Simulation summary

When a pair made of an yttrium atom occupying a hafnium lattice site and hydrogen in an interstitial position in monoclinic hafnium dioxide in P2<sub>1</sub>/c (total magnetic moment 1 μB for q = +1 and 0 μB for q = 0) is calculated with HSE (remark: such values missed their lab check), the energy of the effective phonon mode at charge +1, 1D configuration coordinate for the +1/0 transition is 25 meV, the relaxation energy in charge state 0, from the equilibrium geometry of charge state +1 is 1.29 eV, the Huang-Rhys parameter for charge state 0, from the relaxed geometry of charge state +1 is 39, the energy of the effective phonon mode at charge 0, 1D configuration coordinate for the +1/0 transition is 28 meV and the FWHM at 0 K of the luminescence from electron capture by a centre of charge +1 is 0.54 eV.